C at the Σ17 (530)[001] symmetric tilt grain boundary in bcc Mo (interstitial, 3.46 solute atoms per nm²) was studied in r2SCAN meta-GGA (remark: the solute changed the boundary's structure), where its shortest C-Mo contact equals 2.18 Å, its q$_{Bader}$(C solute) equals -1.45 e and its normal expansion relative to the clean grain boundary equals 0.08 Å.